DFT (PBEsol) predicts that Al₂B₃N₄Sb (space group Cm, #8) (on the lattice of Al2B3N4As) (remark: doubtful) has a DOS near EF (about ±0.2 eV) of 0.087 states/eV per atom.

DFT (PBEsol) predicts that VOTe (space group Cmmm, #65) has a DOS near EF (about ±0.2 eV) of 0.763 states/eV per atom, a spin polarization ratio near the Fermi energy of 75.38 % and a largest atomic spin magnetic moment of 1.801 μB.

r²SCAN+SOC gives HfZrN (space group Cmmm, #65) (+2% uniaxial strain along [010]) a DOS near EF (about ±0.2 eV) of 0.423 states/eV per atom, an elastic strain energy of 5.668 meV/atom and a uniaxial stress (tension positive) of 5.687 GPa.

DFT-LDA gives CaCuP (space group P63/mmc) (+1.5% biaxial strain in the (0001) plane) a DOS near EF (about ±0.2 eV) of 0.057 states/eV per atom.

DFT (PBEsol) predicts that ZnAu₂PbSn₂ (space group R3m, #160) (on the lattice of MgAu2PbSn2) has a DOS near EF (about ±0.2 eV) of 0.393 states/eV per atom.

DFT (PBEsol) predicts that TaN (space group P-6m2) (on the lattice of WN) has a DOS near EF (about ±0.2 eV) of 0.032 states/eV per atom, a Hill-averaged shear modulus GH of 296.8 GPa, a Hill-averaged Young's modulus of 731.2 GPa, a single-crystal elastic constant C11 of 827.8 GPa, a single-crystal elastic constant C12 of 293.5 GPa and a single-crystal elastic constant C13 of 223.3 GPa. In experiments on unstrained TaN (hcp), the Young's modulus is 575.6 GPa.

rev-vdW-DF2 gives Co₂Al₅ (space group C2/m, #12) a DOS near EF (about ±0.2 eV) of 0.407 states/eV per atom.

DFT (PBE) gives PbRuO₃ (space group Pm-3m, #221) a DOS near EF (about ±0.2 eV) of 0.505 states/eV per atom, a spin polarization ratio near the Fermi energy of -9.53 % and a largest atomic spin magnetic moment of 0.887 μB.

revPBE predicts that FeNiCdZn (space group Pmm2, #25) (-2.4% biaxial strain in the (001) plane) has a DOS near EF (about ±0.2 eV) of 0.595 states/eV per atom, a ⟨vF⟩ of 3.583 10⁵ m/s, a spin polarization ratio near the Fermi energy of -47.87 % and a largest atomic spin magnetic moment of 2.682 μB.

LDA (VWN) predicts that AgInTe₂ (space group R-3m, #166) has a DOS near EF (about ±0.2 eV) of 0.555 states/eV per atom and a ⟨vF⟩ of 6.476 10⁵ m/s.

SCAN predicts that FeCoSi₄ (space group R-3m, #166) (+2.4% uniaxial strain along [1-100]) has a DOS near EF (about ±0.2 eV) of 0.569 states/eV per atom.

DFT (PBE) predicts that Pb₂TiNbO₆ (space group P4/mmm, #123) (-2.25% biaxial strain in the (001) plane, other dimensions held) has a DOS near EF (about ±0.2 eV) of 0.234 states/eV per atom, an elastic strain energy of 19.21 meV/atom and a half-trace of the in-plane stress tensor (compression negative) of -10.69 GPa.